Calculated properties

Q: What does G0W0@r2SCAN (with r2SCAN's spin-orbit coupling added) give for CaNb2O4 (space group Pbcm)?
A: The calculated least direct gap by G0W0 with spin-orbit coupling is 2.35 eV and the calculated excess of the least direct gap over the band gap by G0W0 with spin-orbit coupling is 0.26 eV.

Task: estimate the G0W0@r2SCAN result for wurtzite MgS.
Answer: calculated least direct gap by G0W0 with spin-orbit coupling 5.56 eV and calculated excess of the least direct gap over the band gap by G0W0 with spin-orbit coupling 0.00 eV

Task: estimate the G0W0@r2SCAN (with r2SCAN's spin-orbit coupling added) result for cubic perovskite BaSnO3.
Answer: calculated least direct gap by G0W0 with spin-orbit coupling 3.38 eV and calculated excess of the least direct gap over the band gap by G0W0 with spin-orbit coupling 0.41 eV

Task: estimate the G0W0@r2SCAN (with r2SCAN's spin-orbit coupling added) result for orthorhombic ZnSiN2 (space group Pna21).
Answer: calculated least direct gap by G0W0 with spin-orbit coupling 5.55 eV and calculated excess of the least direct gap over the band gap by G0W0 with spin-orbit coupling 0.35 eV